Computed values

Sr2Ca(PO4)2 [R-3m] by AFQMC on cohesion (against r2SCAN) -> ΔE_coh (AFQMC − DFT) -0.06 eV per atom
NaTl₂InF₆ [Fm-3m, cubic] by AFQMC on cohesion (against r2SCAN) -> ΔE_coh (AFQMC − DFT) 0.02 eV per atom
SbSiTe₃ [R-3, rhombohedral] by AFQMC on cohesion (against r2SCAN) -> ΔE_coh (AFQMC − DFT) 0.12 eV per atom
Sr₂CaF₆ [Immm, orthorhombic] by AFQMC on cohesion (against r2SCAN) -> ΔE_coh (AFQMC − DFT) -0.09 eV per atom
tetragonal calcium titanate perovskite by AFQMC on cohesion (against r2SCAN) -> ΔE_coh (AFQMC − DFT) -0.14 eV per atom
T2-MgAl₂C₂ [P-3m1, trigonal] by AFQMC on cohesion (against r2SCAN) -> ΔE_coh (AFQMC − DFT) -0.05 eV per atom
Li₅YO₄ [P2/m, monoclinic] by AFQMC on cohesion (against r2SCAN) -> ΔE_coh (AFQMC − DFT) 0.07 eV per atom
BeMoO₄ (beryllium molybdate) [I-4, tetragonal] by AFQMC on cohesion (against r2SCAN) -> ΔE_coh (AFQMC − DFT) -0.09 eV per atom
CdAl₄P₄Se [I-4, tetragonal] by AFQMC on cohesion (against r2SCAN) -> ΔE_coh (AFQMC − DFT) 0.09 eV per atom
MgBeSe₂ [I-42d, tetragonal] by AFQMC on cohesion (against r2SCAN) -> ΔE_coh (AFQMC − DFT) 0.00 eV per atom
Be2GeSiN4 [I-4] by AFQMC on cohesion (against r2SCAN) -> ΔE_coh (AFQMC − DFT) 0.01 eV per atom
BaZnF4 [Cmc21] by AFQMC on cohesion (against r2SCAN) -> ΔE_coh (AFQMC − DFT) -0.07 eV per atom
Rb2Ba2O3 [R-3m] by AFQMC on cohesion (against r2SCAN) -> ΔE_coh (AFQMC − DFT) -0.06 eV per atom
elpasolite Rb₂NaGaF₆ by AFQMC on cohesion (against r2SCAN) -> ΔE_coh (AFQMC − DFT) 0.02 eV per atom
InAlTe₃ [Cm, monoclinic] by AFQMC on cohesion (against r2SCAN+rVV10) -> ΔE_coh (AFQMC − DFT) -0.08 eV per atom
CaCd₂As₂ [P-3m1, trigonal] by AFQMC on cohesion (against r2SCAN+rVV10) -> ΔE_coh (AFQMC − DFT) -0.33 eV per atom
ilmenite-type ZnSnO3 [R-3] by AFQMC on cohesion (against r2SCAN) -> ΔE_coh (AFQMC − DFT) 0.02 eV per atom
scheelite-type BaMoO4 [I41/a] by AFQMC on cohesion (against r2SCAN) -> ΔE_coh (AFQMC − DFT) -0.02 eV per atom
CsBaBr3 [R3c] by AFQMC on cohesion (against r2SCAN+rVV10) -> ΔE_coh (AFQMC − DFT) -0.07 eV per atom
AgCuHgSiS₄ [I-4, tetragonal] by AFQMC on cohesion (against r2SCAN) -> ΔE_coh (AFQMC − DFT) 0.03 eV per atom
K₂LiBO₃ [C2, monoclinic] by AFQMC on cohesion (against r2SCAN) -> ΔE_coh (AFQMC − DFT) -0.02 eV per atom
ordered Mg₀.₅Hg₀.₅Te [R3m, rhombohedral] by AFQMC on cohesion (against r2SCAN+rVV10) -> ΔE_coh (AFQMC − DFT) -0.11 eV per atom
MgAl2SiN4 [Pmn21] by AFQMC on cohesion (against r2SCAN) -> ΔE_coh (AFQMC − DFT) 0.03 eV per atom
K₂Ti₂O₅ (potassium dititanate) [C2/m, monoclinic] by AFQMC on cohesion (against r2SCAN) -> ΔE_coh (AFQMC − DFT) -0.14 eV per atom